| Formula | Symmetry | Functional | Current spin polarisation (positive for majority spin) [%] | rms group velocity of electrons at the Fermi energy [10⁵ m/s] | Smallest principal value of the plasma frequency tensor [eV] | ρλ product [10⁻¹⁶ Ω m²] | ρλ along the best axis [10⁻¹⁶ Ω m²] | ρλ along the worst axis [10⁻¹⁶ Ω m²] |
|---|---|---|---|---|---|---|---|---|
| NaZn₂Bi₂ | P3̄m1, #164 | r²SCAN+rVV10 | 0.00 | 6.75 | 0.96 | 23.5 | 16.1 | 275.3 |